First-principles data

According to rev-vdW-DF2, CHC* + O* → C2* + OH* on Mo(321) (remark: this method missed its lab check) has a barrier height from the separately adsorbed reactants of 1.53 eV.